{"compound": "gas-phase ion-pair formation e⁻ + Rh(MeCp)2 → Rh(MeCp)⁺ + MeCp⁻ + e⁻", "method": "r2SCAN-D4//ωB97X-D3(BJ)", "remark": "not checked against measurements", "reaction threshold energy from thermochemistry at 0 K [eV]": 8.53}
{"compound": "amorphous phase of In-Ga-Zn-O with 1:4:1 cation stoichiometry", "system": "O atom (neighbours Ga at 1.87 Å (which has 3 O), Zn at 2.14 Å (5 O), In at 2.21 Å (5 O), In at 2.32 Å (5 O); 2.86 Å from the defect) at an O vacancy (charge +1; the missing O was bonded to 2 Ga and 1 Zn; nearest metals Ga at 1.8 Å, Ga at 1.9 Å, Zn at 2.2 Å, Zn at 3.6 Å and Zn at 3.7 Å)", "method": "HSE06 on r2SCAN geometries", "remark": "not checked against measurements; a learned potential made the glass; this form is never the stable one in HSE06", "A_iso(¹⁷O) [MHz]": -36.3, "¹⁷O hyperfine principal value (smallest in magnitude) [MHz]": -25.5, "oxygen-17 principal hyperfine parameter A of intermediate magnitude [MHz]": -25.8, "principal value of A(¹⁷O) with the largest magnitude [MHz]": -57.8}
{"compound": "gaseous WF4", "system": "name: tungsten tetrafluoride", "method": "ωB97M-V//ωB97X-D3(BJ)", "W 5d weight in the excess-electron MO of the relaxed anion [%]": 79, "F 2p weight in the excess-electron MO of the relaxed anion [%]": 15, "r_rms (added-electron orbital, anion at its optimized geometry) [Å]": 1.3}
{"compound": "gaseous MoCpCl(CO)2", "system": "name: dicarbonylchloro(cyclopentadienyl)molybdenum", "method": "ωB97M-V//ωB97X-D3(BJ)", "remark": "a ground state's spin is unsure", "ground-state 2S + 1 value": 1}
{"compound": "clean monoclinic HfO2(001) surface", "system": "etch step *Hf + *OH + HBr(g) → *Hf-Br + H2O(g) (HBr turning OH into H2O; once the site has reacted with 1 HBr), 1.06 nm² cell", "method": "HSE06-D3(BJ)//r2SCAN+rVV10", "remark": "not checked against measurements; a higher saddle may lie on the way; a lower path may exist; the reference surface relaxed to a lower form; the saddle covers only a later part of the step; the surface is metastable, as it has a lower form", "Ea from the adsorbed state [eV]": 0.39, "energy of the TS referenced to the separated reactants [eV]": -0.30, "effective activation energy Ea,eff (largest uphill climb from any state to a later one, desorption included) [eV]": 0.39}
{"compound": "Br⁺ fragment ion production via e⁻ + RhBr2 → RhBr + Br⁺ + 2e⁻ in the gas phase", "method": "PBE0-D3(BJ)//ωB97X-D3(BJ)", "remark": "not checked against measurements", "reaction threshold energy from thermochemistry at 0 K [eV]": 14.42}
{"compound": "SiHCl3* -> SiCl3* + H* on IrSi(011) with Si termination, in the b < a < c setting", "method": "harmonic transition-state theory on optB88-vdW//rev-vdW-DF2", "remark": "the same calculation in rev-vdW-DF2 missed its lab check on barriers", "log10 kf(200 °C) in s⁻¹": 11.2, "log10 kf(300 °C) in s⁻¹": 11.3, "log10 kf(400 °C) in s⁻¹": 11.4, "common logarithm of the rate constant of the back reaction in s⁻¹ per site, at 300 °C and unit coverages": 1.2, "log10 of the reactive sticking coefficient at 300 °C": -0.3}
{"compound": "hexagonal CdS", "system": "As replacing Cd", "method": "G0W0@r2SCAN + r2SCAN+rVV10 relaxation energies", "remark": "a charge may not be stable; not converged with the cell's size; not checked against measurements", "charge-state transition level (+/2+) referenced to the VBM [eV]": 0.43}
{"compound": "gaseous W(PH3)⁺", "system": "cation of: (phosphine)tungsten", "method": "ωB97M-V//ωB97X-D3(BJ)", "ground-state 2S + 1 value": 6}
{"compound": "a Si dangling bond (backed by three Si) near the interface of HfO2/SiO2 on Si(001)", "system": "0.7 Å into the Si from interface 4, the lower (001) face of Si against SiO2", "method": "r2SCAN", "remark": "one site in one model; the same calculation in HSE06 failed its lab check", "0/-1 trap level above the silicon valence band edge [eV]": 0.53}
{"compound": "(0001) face of beta-Si3N4 bearing 6.0 NH2 and 6.0 NH species per square nanometre", "system": "S atom (bonded to N and Si of the surface; accepting an H bond from N) of reacted atomic S (turned into H2NS (with NH2 from the slab, on Si)), coverage 0.67 per nm²", "method": "PBEsol ΔSCF on r2SCAN+rVV10 geometries", "remark": "not checked against measurements; other products may be lower", "S 2p3/2 binding energy shift relative to S bonded to 2 H in gas-phase H2S [eV]": -3.43}
{"compound": "C49 ZrSi2", "system": "averaged over orientations, single crystal with fully diffuse surfaces", "method": "PBEsol + a Boltzmann size-effect model", "remark": "not checked against measurements; its bulk resistivity comes from a calculation that missed its lab check", "resistivity at 295 K for a film thickness of 5 nm [μΩ·cm]": 45.1, "resistivity at 295 K for a film thickness of 10 nm [μΩ·cm]": 32.6, "resistivity at 295 K for a film thickness of 20 nm [μΩ·cm]": 25.6, "resistivity at 295 K for a film thickness of 50 nm [μΩ·cm]": 21.2}
{"compound": "gallium zinc oxide (amorphous, 5 Ga per 1 Zn)", "system": "Ga atom (bonded to 4 O at 1.80 to 1.89 Å) (the lower in coupling of 2 such), defect-free, quenched sample 2", "method": "r2SCAN with semicore states", "remark": "such values missed their lab check; a learned potential made the glass", "C_Q (e²qQ/h) of ⁷¹Ga [MHz]": -18.4}
{"compound": "non-crystalline InGaZnO4", "system": "Zn atom (bonded to 4 O; 3.91 Å from the defect) at an O vacancy (charge +2; the missing O was bonded to 2 Ga and 1 Zn; nearest metals Ga at 1.6 Å, Zn at 1.9 Å, Zn at 2.5 Å, Ga at 2.8 Å and Zn at 3.1 Å)", "method": "r2SCAN", "remark": "not checked against measurements; a learned potential made the glass; includes a lasting rearrangement of the glass; without the cell's charged background, about 0.2 eV higher per unit of positive charge; with the core hole its sign may differ", "initial-state Zn 1s core-level binding energy shift relative to the Zn average in the defect-free film [eV]": 0.02, "change in the atom's initial-state Zn 1s binding energy on introducing the defect [eV]": 0.15}
{"compound": "isolated system of one neutral tungsten atom and one neutral lead atom", "system": "lowest electronic state found, spin-unrestricted", "method": "scalar-relativistic MP2", "remark": "unlike r2SCAN's", "net number of unpaired electrons at 1.2 Å": 0.00, "net number of unpaired electrons at 2.2 Å": 2}
{"compound": "reaction Hf(N(CH3)2)2(NH3)* → Hf(N(CH3)2)2(NH2)* + H* on Hf/N-terminated HfN(100)", "method": "optB88-vdW//rev-vdW-DF2", "remark": "the same calculation in rev-vdW-DF2 missed its lab check; the program warned about an electronic state; the barrier may be too low, as DFT didn't follow the whole path", "Ea from the adsorbed reactant [eV]": 0.49}